Calculated properties

At the GGA-PBEsol level, the band of the bend of CH bonded to two C and Hf (the highest in wavenumber of 4 such; 2 modes per cell) at the reacting site after the step O-H* + Hf(MeCp)2Me(OMe) → O-Hf(MeCp)2Me* + MeOH on SiO2(101) (α-cristobalite, 4.9 single silanols/nm²) (lateral cell size 1.6 nm²) (remark: such values missed their lab check in r2SCAN+rVV10; the product may have lower forms) shows a harmonic freq. (intensity-weighted avg.) of 1210 cm^-1.